DFT results

PET-MAD-S 1.6 (machine-learned potential) gives a (11-20)-oriented surface of thallium indium disulfide-II (film thickness 3.8 Å) a specific surface energy of 0.21 J m-2.
PBE gives a (010)-oriented surface of Ca2WN2 (space group C2/m) (film thickness 5.2 Å) a specific surface energy of 0.74 J m-2.
MACE-MPA-0 (machine-learned potential) gives a (100)-oriented surface of Ba3Al2Si2 (space group Immm) (film thickness 4.3 Å) a specific surface energy of 0.59 J m-2.
PET-OMAD-S (machine-learned potential) gives a (11-20)-oriented surface of ScVNO (space group R3m) (film thickness 4.5 Å) a specific surface energy of 2.01 J m-2.
WC gives a (110)-oriented surface of Hf2TiC2O (space group I4/mmm) (film thickness 9.1 Å) (remark: doubtful: it includes the strain energy of another functional's geometry) a specific surface energy of 1.63 J m-2.
r2SCAN predicts that the (010) surface of HfTiNbN3 (space group Imm2) (6.5 Å film) has a specific surface energy of 1.56 J m-2.
PBE gives a (100)-oriented surface of ordered Sn0.5Si0.5O2 (space group Pmn2_1) (film thickness 7.4 Å) (remark: doubtful: it includes the strain energy of another functional's geometry) a specific surface energy of 1.30 J m-2.
PET-MAD-S 1.6 (machine-learned potential) gives the (11-20) surface of Cd2PI (space group R3m) (4.3 Å film) a specific surface energy of 0.24 J m-2.
PET-OMat-S (machine-learned potential) predicts that a (100)-oriented surface of ordered Hf0.5Zr0.5O2 (space group Pmmn) (film thickness 5.4 Å) has a specific surface energy of 1.68 J m-2.
LDA predicts that a (11-20)-oriented surface of TiNiSi4 (space group R-3m) (film thickness 9.1 Å) has a specific surface energy of 1.77 J m-2.
WC predicts that a (001)-oriented surface of HfNbO4 (space group I4_1/a) (film thickness 5.2 Å) (remark: doubtful: it includes the strain energy of another functional's geometry) has a specific surface energy of 1.21 J m-2.
PBE predicts that a (001)-oriented surface of ordered Ge0.5Si0.5O2 (space group P2_1/c) (film thickness 4.7 Å) (remark: doubtful) has a specific surface energy of 0.74 J m-2.
PBE+D3(BJ) predicts that a (11-20)-oriented surface of RbLuSe2 (space group R-3m) (film thickness 6.2 Å) has a specific surface energy of 0.78 J m-2.
r²SCAN+D3(BJ) predicts that a (11-20)-oriented surface of ordered In0.5Ga0.5As (space group P3m1) (film thickness 4.2 Å) (remark: doubtful: it includes the strain energy of another functional's geometry) has a specific surface energy of 0.55 J m-2.
AM05 gives a (100)-oriented surface of FeTeS (space group Pmn2_1) (film thickness 9.0 Å) (remark: doubtful) a specific surface energy of 1.07 J m-2.
revPBE gives a (010)-oriented surface of TaWMo2Si8 (space group Cmm2) (film thickness 11.8 Å) (remark: doubtful: it includes the strain energy of another functional's geometry) a specific surface energy of 2.23 J m-2.
EAM (force field) gives the (0001) surface of W3Mo (space group R-3m) (4.6 Å film) a specific surface energy of 3.20 J m-2.
PBE gives a (100)-oriented surface of ordered Ta0.5Nb0.5P (space group Imm2) (film thickness 8.3 Å) a specific surface energy of 2.73 J m-2.
PBEsol predicts that a (001)-oriented surface of Cu3Al2 (space group C2/m) (film thickness 8.5 Å) has a specific surface energy of 1.69 J m-2.
PW91 gives a (10-11)-oriented surface of SrAl2Si2 (space group P-3m1) (film thickness 9.7 Å) (remark: doubtful: it includes the strain energy of another functional's geometry) a specific surface energy of 0.63 J m-2.
LDA predicts that a (010)-oriented surface of AuCuSb (space group Pmm2) (film thickness 6.3 Å) (remark: doubtful: it includes the strain energy of another functional's geometry) has a specific surface energy of 1.11 J m-2.
rev-vdW-DF2 predicts that a (100)-oriented surface of LaPd2Sb2 (space group P4/nmm) (film thickness 7.0 Å) (remark: doubtful: it includes the strain energy of another functional's geometry) has a specific surface energy of 0.92 J m-2.
PBE gives a (100)-oriented surface of GaAlO3 (space group Pmn2_1) (film thickness 6.1 Å) (remark: doubtful: it includes the strain energy of another functional's geometry) a specific surface energy of 0.87 J m-2.
PET-OMat-S (machine-learned potential) gives a (010)-oriented surface of ordered TaW1.5Mo0.5 (space group Cmm2) (film thickness 4.5 Å) a specific surface energy of 2.74 J m-2.
PBE gives a (10-10)-oriented surface of hexagonal cadmium sulfide (film thickness 18.1 Å) a specific surface energy of 0.33 J m-2.
LDA (VWN) predicts that the (001) surface of MgCuAl2 (space group Cmcm) (14.1 Å film) (remark: doubtful: it includes the strain energy of another functional's geometry) has a specific surface energy of 1.65 J m-2.
PBE predicts that the (001) surface of rock-salt ZrN (space group Fm-3m) (6.9 Å film) has a specific surface energy of 1.37 J m-2.
PET-MAD-S 1.6 (machine-learned potential) predicts that a (010)-oriented surface of orthorhombic zinc silicon nitride (film thickness 6.3 Å) has a specific surface energy of 2.13 J m-2.
RPBE+D3 gives a (110)-oriented surface of zinc-blende aluminum phosphide (film thickness 7.8 Å) a specific surface energy of 1.06 J m-2.
rSCAN gives a (11-20)-oriented surface of ordered MgS0.75Te0.25 (space group P3m1) (film thickness 10.4 Å) (remark: doubtful: it includes the strain energy of another functional's geometry) a specific surface energy of 0.44 J m-2.
PBE gives a (11-20)-oriented surface of Ti2C (dititanium carbide) (space group R-3m) (film thickness 6.2 Å) a specific surface energy of 2.90 J m-2.
PBEsol predicts that a (100)-oriented surface of ordered GaP0.4As0.6 (space group Imm2) (film thickness 3.9 Å) has a specific surface energy of 0.62 J m-2.